Computed values

Formula & Symmetry & System & Theory & Result \\
\hline
Sc5CoAg4 & P4/mmm & (110) surface, 4.6 Å film & HSE06 & work function 3.53 eV \\
MgHgS2 & Cm & (010) surface, 10.3 Å film & SCAN & ionization potential 6.23 eV \\